Simulation summary

Formula  Space group  Case  Theory  Remark  Result
rhombohedral Ba2BiSbO6  -  electron transport  HSE06 + SOC  -  thermoelectric power (TEP) at 900 K with doping of 1e+18 per cubic centimetre -646 μV K⁻¹; thermoelectric power (TEP) at 900 K with doping of 1e+19 per cubic centimetre -448 μV K⁻¹; thermoelectric power (TEP) at 900 K with doping of 1e+20 per cubic centimetre -258 μV K⁻¹; thermoelectric power (TEP) at 900 K with doping of 1e+21 per cubic centimetre -105 μV K⁻¹
Mg3In2F8  C2/m, monoclinic  electron transport  r2SCAN + SOC  -  thermoelectric power (TEP) at 900 K with doping of 1e+18 per cubic centimetre -718 μV K⁻¹; thermoelectric power (TEP) at 900 K with doping of 1e+19 per cubic centimetre -520 μV K⁻¹; thermoelectric power (TEP) at 900 K with doping of 1e+20 per cubic centimetre -323 μV K⁻¹; thermoelectric power (TEP) at 900 K with doping of 1e+21 per cubic centimetre -134 μV K⁻¹
Zn4B6O12Te  I-43m, cubic  p-type carriers  r2SCAN + SOC  -  thermoelectric power (TEP) at 900 K with doping of 1e+18 per cubic centimetre 834 μV K⁻¹; thermoelectric power (TEP) at 900 K with doping of 1e+19 per cubic centimetre 636 μV K⁻¹; thermoelectric power (TEP) at 900 K with doping of 1e+20 per cubic centimetre 437 μV K⁻¹; thermoelectric power (TEP) at 900 K with doping of 1e+21 per cubic centimetre 236 μV K⁻¹
Sr2Si5N8  Pmn21, orthorhombic  p-type carriers  r2SCAN + SOC  -  thermoelectric power (TEP) at 900 K with doping of 1e+18 per cubic centimetre 764 μV K⁻¹; thermoelectric power (TEP) at 900 K with doping of 1e+19 per cubic centimetre 566 μV K⁻¹; thermoelectric power (TEP) at 900 K with doping of 1e+20 per cubic centimetre 368 μV K⁻¹; thermoelectric power (TEP) at 900 K with doping of 1e+21 per cubic centimetre 178 μV K⁻¹
SrNiO3  P63mc, hexagonal  electron transport  HSE06 + SOC  -  thermoelectric power (TEP) at 900 K with doping of 1e+18 per cubic centimetre -835 μV K⁻¹; thermoelectric power (TEP) at 900 K with doping of 1e+19 per cubic centimetre -637 μV K⁻¹; thermoelectric power (TEP) at 900 K with doping of 1e+20 per cubic centimetre -439 μV K⁻¹; thermoelectric power (TEP) at 900 K with doping of 1e+21 per cubic centimetre -243 μV K⁻¹
LiClO4  Pnma, orthorhombic  p-type carriers  HSE06 + SOC  -  thermoelectric power (TEP) at 900 K with doping of 1e+18 per cubic centimetre 832 μV K⁻¹; thermoelectric power (TEP) at 900 K with doping of 1e+19 per cubic centimetre 633 μV K⁻¹; thermoelectric power (TEP) at 900 K with doping of 1e+20 per cubic centimetre 435 μV K⁻¹; thermoelectric power (TEP) at 900 K with doping of 1e+21 per cubic centimetre 238 μV K⁻¹
BaSn3Te4  Cmmm, orthorhombic  electron transport  r2SCAN + SOC  The undoped crystal's own electrons and holes change the coefficient by 10 μV/K or more up to 10¹⁸ per cm³ at 600 K and up to 10¹⁹ at 900 K, and the second set's often at heavier doping and lower temperature too. Those values hang on the gap, and on giving electrons and holes the same relaxation time. r2SCAN usually makes a gap too narrow. HSE06 gives these bands a gap of 0.41 eV  thermoelectric power (TEP) at 900 K with doping of 1e+18 per cubic centimetre -97 μV K⁻¹; thermoelectric power (TEP) at 900 K with doping of 1e+19 per cubic centimetre -269 μV K⁻¹; thermoelectric power (TEP) at 900 K with doping of 1e+20 per cubic centimetre -201 μV K⁻¹
K2GeAs2  Ibam, orthorhombic  electron transport  r2SCAN + SOC  The undoped crystal's own electrons and holes change the coefficient by 10 μV/K or more up to 10¹⁸ per cm³ at 900 K, and the second set's often at heavier doping and lower temperature too. Those values hang on the gap, and on giving electrons and holes the same relaxation time. r2SCAN usually makes a gap too narrow. HSE06 gives these bands a gap of 1.58 eV  thermoelectric power (TEP) at 900 K with doping of 1e+18 per cubic centimetre -618 μV K⁻¹; thermoelectric power (TEP) at 900 K with doping of 1e+19 per cubic centimetre -553 μV K⁻¹; thermoelectric power (TEP) at 900 K with doping of 1e+20 per cubic centimetre -358 μV K⁻¹; thermoelectric power (TEP) at 900 K with doping of 1e+21 per cubic centimetre -172 μV K⁻¹